First-principles data

Compound & Symmetry & Case & Theory & N(E) within ~0.4 eV of EF [states/eV per atom] \\
\hline
Zr3TiVGe3 & No. 162 & arsenic atom occupying a germanium lattice site, 1/12 substitution & r2SCAN+SOC & 0.551 \\